Calculated properties

gahnite (zinc aluminate) (+1% uniaxial deformation along [110], cell otherwise fixed) was studied in r2SCAN, where its electron effective mass equals 0.37 electron masses.
AlScMgTe4 [No. 82] was studied in PBEsol, where its electron effective mass equals 0.50 electron masses.
Within sX-LDA, silver gallium diselenide [No. 72] is found to have an electron effective mass of 0.35 electron masses.
FeGa3 [P42/mnm] was studied in PBEsol, where its electron effective mass equals 0.89 electron masses.
ZnCsP [No. 187] was studied in mTASK, where its electron effective mass equals 0.39 electron masses.
Within PBEsol, NaSeO2F [No. 11] is found to have an electron effective mass of 1.70 electron masses.
alpha-CF4 [C2/c] was studied in HSE06+D3, where its electron effective mass equals 0.67 electron masses.
Within BEEF-vdW, Cs3SbO4 [No. 44] is found to have an electron effective mass of 0.46 electron masses.
C6H4ClNO2 [No. 2] was studied in rVV10, where its electron effective mass equals 1.50 electron masses.
Cd4OS3 [No. 31] (ε_[100] = +3%, uniaxial) was studied in PBEsol, where its electron effective mass equals 0.09 electron masses.
Within r2SCAN, Pb6STe5 [No. 12] ((010) in-plane biaxial strain of +2%, no out-of-plane cell relaxation) is found to have an electron effective mass of 0.16 electron masses.
anatase titanium(IV) oxide [No. 141] (applied [001]–[100] shear of +2.25%) was studied in PBEsol, where its electron effective mass equals 0.57 electron masses. As measured, unstrained TiO2 (anatase, I41/amd) has an electron mass of 1 m_e (single crystal).